{"formula": "a-SiO₂ slab with 4.1 surface OH per nm²", "case": "dicarbonyl(methylcyclopentadienyl)(nitrosyl)molybdenum adsorbed, 1.45 nm² surface unit cell", "xc": "r²SCAN+rVV10", "remark": "not checked against measurements; one patch of a glass that a learned potential made; the slab has a lower form", "E_ads of the molecule (negative = bound) [eV]": -1.17}
{"formula": "low-density amorphous structure of InGaZnO₄ at 5.24 grams per cubic centimetre", "case": "O atom (bonded to 1 In, 1 Ga and 1 Zn; 2.51 Å from the defect) at interstitial H (charge -1; as a hydroxyl; nearest metals Ga at 2.6 Å, In at 2.7 Å, In at 2.7 Å, In at 2.9 Å and Zn at 3.0 Å)", "xc": "DFT (r2SCAN)", "remark": "not checked against measurements; a learned potential made the glass; metals trap two of the electrons, and in HSE06 such forms are almost never as stable as charge +1; includes a lasting rearrangement of the glass; without the cell's charged background, about 0.2 eV higher per unit of positive charge; with the core hole its sign may differ", "O 1s binding energy shift in the initial-state approximation, relative to the O mean in the pristine film [eV]": -0.31, "defect-induced initial-state shift in the O 1s binding energy of the same atom [eV]": -0.02}
{"formula": "Ru", "sg": "P6₃/mmc", "case": "γ-line for a rigid shift of 1/3[11̄00] on the (0001) plane, εxx = εyy = −2%, with x and y in the plane", "xc": "PBEsol on r²SCAN geometries", "remark": "not checked against measurements", "unstable stacking fault energy γ_usf with relaxation only normal to the slip plane [mJ/m²]": 1023, "generalized stacking fault energy (GSFE) at the end of the slip path, relaxed only normal to the fault plane [mJ/m²]": 595}
{"formula": "Nb on W's site beside N on S's site in free-standing monolayer 2H-WS2", "xc": "r²SCAN+rVV10", "remark": "such values missed their lab check", "(-1/0) defect level above the top of the valence band [eV]": 0.88, "(-1/0) defect level below the bottom of the conduction band [eV]": 1.09, "vacuum-aligned ε(0/-1) [eV]": -5.07, "(-2/-1) defect level above the top of the valence band [eV]": 1.97, "(-2/-1) defect level below the bottom of the conduction band [eV]": 0.00, "vacuum-aligned ε(-1/-2) [eV]": -3.98}
{"formula": "GaN", "case": "Co-on-Ga substitution (Co(Ga)), charge -1, spin 3/2, about C3v symmetry, nucleus: N with 3 Ga at 1.91 Å and 1 Co at 2.03 Å, 2.03 Å from the atom with the most spin, mean of 4 alike", "xc": "r²SCAN on HSE06 geometries", "¹⁴N nuclear quadrupole coupling constant [MHz]": -1.03, "Voronoi spin population of the atom [electrons]": 0.080}
{"formula": "Ge", "case": "Be at a substitutional site (Be(Ge)), at the chemical-potential limit giving the lowest formation energy, Δμ(Be) = 0 eV, Δμ(Ge) = 0 eV (elemental references)", "xc": "r²SCAN with HSE06 band edges + a hydrogenic model with r²SCAN's band mass", "remark": "an unsure finite-size correction; not checked against measurements", "E_form at the VBM (q = 0) [eV]": 1.26, "E_form at the VBM (q = -1) [eV]": 1.27}
{"formula": "near-interface O vacancy with N incorporated in an amorphous Al₂O₃/bixbyite In₂O₃(001) stack", "case": "in the amorphous Al₂O₃, 1.9 Å away from interface 1", "xc": "TASK", "remark": "one site in one model; shallow levels aren't counted", "most stable charge state for EF at the bixbyite In₂O₃ VBM [e]": 3, "most stable charge state for EF at the bixbyite In₂O₃ CBM [e]": -1}
{"formula": "AuTe₂I", "sg": "Pmma", "case": "structure optimized with r2SCAN, axes chosen so that a > c > b", "xc": "r²SCAN + spin-orbit coupling", "remark": "without dispersion, so weakly bound layers or chains may lie too far apart; its Fermi surface is small, so slight doping could change this greatly", "ρλ along the a axis at constant λ [×10⁻¹⁶ Ω m²]": 468, "resistivity–mean free path product for transport along b, constant-λ approximation [×10⁻¹⁶ Ω m²]": 104, "c-axis ρ₀λ figure of merit in the constant-mean-free-path approximation [×10⁻¹⁶ Ω m²]": 176, "resistivity-mean free path product ρλ in the constant-λ approximation (from the orientationally averaged conductivity) [×10⁻¹⁶ Ω m²]": 172}
{"formula": "a-Al₂O₃ slab with 7.2 surface OH per nm²", "case": "reaction [C4H10O3P]* + Mo(PhEt)2 → [C4H10O3P]Mo(PhEt)* + PhEt (Mo(PhEt)2 = bis(ethylbenzene)molybdenum) at a full inhibitor layer of butylphosphonic acid (bound by BuPO3H2 + OH* → PC4H10O3* + H2O; 5.4 per nm²), less one molecule per cell,, 10 Pa gas pressure, 1.11 nm² cell", "xc": "transition-state theory on HSE06-D3(BJ)//r²SCAN+rVV10", "remark": "not checked against measurements; crowded by its periodic images; from a constrained structure, not a true saddle; one patch of a glass that a learned potential made; the products lie above the transition state; the reference layer relaxed to a lower form; the slab has a lower form; with estimated vibrations", "Arrhenius activation energy at 250 °C, relative to the adsorbed state [eV]": 2.56, "log10 of the first-order rate constant for reaction of the adsorbed species, in s⁻¹, at 250 °C": -12.5}
{"formula": "reaction 2 RuCl4(g) + 7 SiH4(g) → Ru2Si3(s) + 4 SiCl2(g) + 14 H2(g)", "xc": "RPBE//rev-vdW-DF2", "remark": "this method missed its lab check, putting depositions too far uphill", "electronic contribution to the reaction energy [eV]": -6.77, "reaction free energy at 200 °C with each gas at 1 bar [eV]": -12.23, "reaction free energy at 300 °C with each gas at 1 bar [eV]": -13.25, "reaction free energy at 400 °C with each gas at 1 bar [eV]": -14.29}
{"formula": "CH₃OH* + Cl* → CH₃O* + HCl* on Ir(111) (7.8 Cl/nm² precoverage)", "case": "1.03 nm² surface supercell", "xc": "optB88-vdW//rev-vdW-DF2", "remark": "the same calculation in rev-vdW-DF2 missed its lab check on clean surfaces' barriers; the barrier may be too high, as the path starts above the reactants' lowest state; the layer rearranges into a higher form than its reference, and a lower one may exist; the search may have missed a lower arrangement of the layer; it binds differently on the clean surface", "ΔEa,app (covered − clean), with gas-phase reference states [eV]": 0.83}
{"formula": "amorphous mixed oxide of indium, gallium and zinc in the atomic proportions 2:2:1", "case": "H atom (of a hydroxyl; nearest O at 0.980 and 2.03 Å; its O has Ga at 1.93 Å (which has 4 O), Zn at 2.05 Å (4 O), In at 2.24 Å (6 O)) at interstitial H (charge +1; as a hydroxyl; nearest metals Ga at 2.4 Å, Zn at 2.6 Å, In at 2.7 Å, Ga at 2.8 Å and In at 2.9 Å)", "xc": "HSE06 on r²SCAN geometries", "remark": "such values missed their lab check, which had only other elements; a learned potential made the glass", "quadrupolar coupling C_Q(²H) [MHz]": 0.252, "η (EFG)": 0.02}
{"formula": "Os", "sg": "P63/mmc", "case": "free-standing 1.19 nm thick (10-10) film, 10 atomic layers, both faces Os-terminated and cut 0.79 Å above the next layer", "xc": "PBEsol on rescaled r²SCAN geometries", "remark": "functionals differ widely on its moments", "density of states at the Fermi level [states/(eV atom)]": 0.949}
{"formula": "anosovite-type Ta₃N₅", "case": "B-on-Ta substitution (B(Ta)), occupying 8f with 6 N neighbours at an average 2.09 Å", "xc": "DFT (r2SCAN)", "Q_Bader(B), q = +4 [e]": 2.27, "Q_Bader(B), q = -2 [e]": 2.27}
{"formula": "wet-etch step in which aqueous OH⁻ cleaves the Ge-H bond of the Ge cluster model GeH(GeH₃)₂-H", "case": "1 further explicit water, etchant at 1 mol/L, direct path with no adduct", "xc": "PBE0-D3(BJ)/SMD//B3LYP-D4", "remark": "this method missed its lab check; no saddle was found, so a constrained structure stands in for it; with so few waters the separated reactants lie too high, so the etchant seems too reactive", "free energy of TS1 (forming Ge-O, breaking Ge-H) relative to isolated reactants at 25 °C [kJ mol⁻¹]": 101.2}
{"formula": "Si", "case": "Cr at a substitutional site (Cr(Si)), spin-polarized, total moment 2 μB at charge state 0 and 3 μB at charge state -1", "xc": "DFT (r2SCAN)", "remark": "may be a broken-symmetry spin state; one charge would lose its carrier to a band; such energies were too low in their lab check", "vertical excitation energy from the defect level to the CBM, initial charge state -1 [eV]": 0.14, "photon energy of vertical emission on hole capture at charge -1, if radiative [eV]": 0.64}
{"formula": "scission of CH₃CHCH₂* into CH₂CHCH₂* and H* on the (011) face of IrSi terminated by Si (axes b < a < c)", "xc": "harmonic transition-state theory on r²SCAN+rVV10//rev-vdW-DF2", "remark": "the same calculation in rev-vdW-DF2 missed its lab check on barriers", "base-10 logarithm of the forward reaction rate constant in s⁻¹ at 200 °C": 6.5, "base-10 logarithm of the forward reaction rate constant in s⁻¹ at 300 °C": 7.7, "base-10 logarithm of the forward reaction rate constant in s⁻¹ at 400 °C": 8.6, "log10 of the backward rate constant in site⁻¹ s⁻¹ at 300 °C and unit coverages": 4.0, "log10 of the reaction probability per incident gas molecule at 300 °C": 0.0}
{"formula": "gas-phase dissociation Zr(NH2)2(NMe2) → Zr(NH2)2 + NMe2", "xc": "r²SCAN-D4//ωB97X-D3(BJ)", "remark": "not checked against measurements; a ground state's spin is unsure", "bond dissociation energy (BDE) at 0 K [eV]": 3.89}
{"formula": "P21/c monoclinic phase of Hf₀.₅Zr₀.₅O₂ with Sc dopants at 12.5% of cation sites and charge-neutralizing O vacancies at 3.12% of sites", "case": "fully relaxed, single Hf₁₄Zr₁₄Sc₄O₆₂ SQS", "xc": "DFT (r2SCAN)", "remark": "not checked against measurements", "pseudocubic short-axis length [angstrom]": 5.150, "middle pseudocubic lattice parameter [angstrom]": 5.183, "max(apc, bpc, cpc) [angstrom]": 5.305}
{"formula": "Ga₂O₃ with an amorphous structure", "case": "O atom (of a hydroxyl; neighbours Ga at 1.88 Å (which has 5 O), Ga at 1.92 Å (5 O); H at 1.012 Å; 1.01 Å from the defect) at interstitial H (charge -1; as a hydroxyl; nearest metals Ga at 2.0 Å, Ga at 2.5 Å, Ga at 2.5 Å, Ga at 3.1 Å and Ga at 3.7 Å)", "xc": "LAK on r²SCAN geometries", "remark": "such values missed their lab check; a learned potential made the glass; metals trap two of the electrons, and in HSE06 such forms are almost never as stable as charge +1", "C_Q(¹⁷O) [MHz]": 5.72, "η (EFG)": 0.83}
{"formula": "CH₃NC(CH₃)NCH₂ adsorbed on the Co/Si-terminated CoSi(100) surface", "xc": "RPBE//rev-vdW-DF2", "remark": "the same calculation in rev-vdW-DF2 missed its lab check", "binding energy to the surface (negative if bound) [eV]": -1.82, "formation energy relative to CH₄(g), NH₃(g) and H₂(g) [eV]": 4.96}
{"formula": "Cu(111) (bare) versus SiOCH, represented by methylated amorphous SiO₂ with 2.8 Si–CH₃ and 1.4 OH per nm²", "case": "initial uptake of trichloro(cyclopentadienyl)hafnium with no inhibitor, gas-phase precursor at a pressure of 10 Pa", "xc": "transition-state theory on r²SCAN+rVV10 (no better than guessing on published processes)", "remark": "this method missed its lab check on sticking probabilities; first steps on ideal surfaces, not a film's selectivity; one patch of a glass that a learned potential made; the limits are for a further step that takes 1 s or no time; the slab may have a lower form; this approach missed its lab check on selectivity", "lower limit of log10 of the uptake-rate ratio Cu(111)/SiOCH at 150 °C": -0.9, "lower limit of log10 of the uptake-rate ratio Cu(111)/SiOCH at 250 °C": -3.0, "lower limit of log10 of the uptake-rate ratio Cu(111)/SiOCH at 350 °C": -4.4, "upper estimate of log10 of the uptake rate on Cu(111) relative to SiOCH at 150 °C": 2.0, "upper estimate of log10 of the uptake rate on Cu(111) relative to SiOCH at 250 °C": 2.7, "upper estimate of log10 of the uptake rate on Cu(111) relative to SiOCH at 350 °C": 3.2}
{"formula": "O-deficient site (V_O) with added N close to the a-Al₂O₃/a-SiO₂ interface", "case": "in the amorphous Al₂O₃, 1.2 Å away from interface 1", "xc": "hybrid DFT (HSE06)", "remark": "one site in one model", "net magnetic moment (spin only) in charge state 0 [Bohr magnetons]": 1, "d_min of the N atom (bond to Al, q = 0) [angstrom]": 1.859, "intrinsic atomic orbital charge, N atom, q = 0 [e]": -0.78, "largest Hirshfeld atomic magnetic moment, on N, in charge state 0 [Bohr magnetons]": 0.71}
{"formula": "free-standing (101) slab of polar orthorhombic (Pca21) HfO₂ with 8 cation layers", "case": "bulk polarization along c, 1×2 supercell, F⁻ bound to the positive termination and F in place of O on the negative one, 3 of each per 73 Å² cell", "xc": "r²SCAN+rVV10", "remark": "not checked against measurements; the k-mesh can miss a band edge", "ionization potential (IP) on the positive-polarization side [eV]": 7.87, "IP on the negative side of the polarization [eV]": 6.63, "electron affinity (EA) on the face with positive polarisation charge [eV]": 4.24, "depth of the conduction band minimum below the vacuum level of the negative polar face [eV]": 3.00, "theoretical bandgap (counting any surface states) [eV]": 3.63}